| compound | system | functional | remark | total electron-impact ionization cross section at 8 eV [Å²] | total electron-impact ionization cross section at 10 eV [Å²] | total electron-impact ionization cross section at 12 eV [Å²] | total electron-impact ionization cross section at 15 eV [Å²] | total electron-impact ionization cross section at 20 eV [Å²] | total electron-impact ionization cross section at 30 eV [Å²] |
|---|---|---|---|---|---|---|---|---|---|
| gaseous W(NH3) | name: amminetungsten | binary-encounter-Bethe (BEB) theory on G0W0 levels//ωB97X-D3(BJ) | not checked against measurements | 2.10 | 4.29 | 6.02 | 7.91 | 10.1 | 12.3 |